formula; functional; shortest distance across [Å]; interface dipole [eV]
hexagonal Pm (0001)/cubic CaO (100) stack; r2SCAN+rVV10; 2.51; 2.50
hexagonal Ti2GaC (0001)/tetragonal MgSb2O6 (101) stack; r2SCAN+rVV10; 1.94; -0.260
cubic Ca (100)/cubic CaS (100) stack; r2SCAN+rVV10; 2.82; 0.564
Pbcn Mo2C(111) on Fd-3m C(100); r2SCAN+rVV10; 2.06; -0.976
hexagonal WN (0001)/orthorhombic BiF3 (100) stack; r2SCAN+rVV10; 1.91; 0.0876
cubic ScS (100)/orthorhombic Y3GaO6 (110) stack; r2SCAN+rVV10; 2.12; 0.983
P42/nmc Nb4O5(100) on Fm-3m NaCl(100), fit 2; r2SCAN+rVV10; 2.28; 0.494
cubic TiW (111) [bcc (111)]/InSe (0001) (P-6m2) stack; r2SCAN+rVV10; 2.47; -1.75